At the r2SCAN meta-GGA level, TaNbW in Fmm2 shows a Fermi-level DOS projected onto Ta 5d orbitals (per eV per Ta atom) of 0.92, a Fermi-level DOS projected onto Nb 4d orbitals (per eV per Nb atom) of 0.86 and a Fermi-level DOS projected onto W 5d orbitals (per eV per W atom) of 0.61.
At the r2SCAN meta-GGA level, BaAg5Ga2 in Immm shows a Fermi-level DOS projected onto Ba 5d orbitals (per eV per Ba atom) of 0.65, a Fermi-level DOS projected onto Ag 4d orbitals (per eV per Ag atom) of 0.062, a Fermi-level DOS projected onto Ga 4s orbitals (per eV per Ga atom) of 0.069 and a Fermi-level DOS projected onto Ga 4p orbitals (per eV per Ga atom) of 0.79.
At the r2SCAN meta-GGA level, Nb2VAlB8 in P6/mmm shows a Fermi-level DOS projected onto Nb 4d orbitals (per eV per Nb atom) of 0.65, a Fermi-level DOS projected onto V 3d orbitals (per eV per V atom) of 1.28, a Fermi-level DOS projected onto Al 3p orbitals (per eV per Al atom) of 0.028 and a Fermi-level DOS projected onto B 2p orbitals (per eV per B atom) of 0.083.
At the r2SCAN meta-GGA level, Ce2Rh3Ge5 in Ibam shows a Fermi-level DOS projected onto Ce 5d orbitals (per eV per Ce atom) of 0.51, a Fermi-level DOS projected onto Ce 4f orbitals (per eV per Ce atom) of 1.34, a Fermi-level DOS projected onto Rh 4d orbitals (per eV per Rh atom) of 0.50, a Fermi-level DOS projected onto Ge 4s orbitals (per eV per Ge atom) of 0.027 and a Fermi-level DOS projected onto Ge 4p orbitals (per eV per Ge atom) of 0.27.
At the r2SCAN meta-GGA level, Ba2ZnGa3Ge4 in P-4m2 shows a Fermi-level DOS projected onto Ba 5d orbitals (per eV per Ba atom) of 0.15, a Fermi-level DOS projected onto Zn 3d orbitals (per eV per Zn atom) of 0.003, a Fermi-level DOS projected onto Ga 4s orbitals (per eV per Ga atom) of 0.070, a Fermi-level DOS projected onto Ga 4p orbitals (per eV per Ga atom) of 0.16, a Fermi-level DOS projected onto Ge 4s orbitals (per eV per Ge atom) of 0.038 and a Fermi-level DOS projected onto Ge 4p orbitals (per eV per Ge atom) of 0.23.
At the r2SCAN meta-GGA level, LaMg8Ir4 in I4/mmm shows a Fermi-level DOS projected onto La 5d orbitals (per eV per La atom) of 0.99, a Fermi-level DOS projected onto La 4f orbitals (per eV per La atom) of 0.047 and a Fermi-level DOS projected onto Ir 5d orbitals (per eV per Ir atom) of 0.57.
At the r2SCAN meta-GGA level, Ti2FeCo3 in R-3m shows a Fermi-level DOS projected onto Ti 3d orbitals (per eV per Ti atom) of 0.92, a Fermi-level DOS projected onto Fe 3d orbitals (per eV per Fe atom) of 0.56 and a Fermi-level DOS projected onto Co 3d orbitals (per eV per Co atom) of 0.87.
According to r2SCAN meta-GGA, Fe2Pt3Au in P4/mmm has a Fermi-level DOS projected onto Fe 3d orbitals (per eV per Fe atom) of 0.98, a Fermi-level DOS projected onto Pt 5d orbitals (per eV per Pt atom) of 0.34 and a Fermi-level DOS projected onto Au 5d orbitals (per eV per Au atom) of 0.20.